DFT results

compound & space group & case & functional & remark & harmonic mean of the directional hole effective masses [mₑ] \\
\hline
PF3 & Ama2 & -0.75% biaxial strain in the (100) plane & PBEsol+D3 & doubtful & 6.197 \\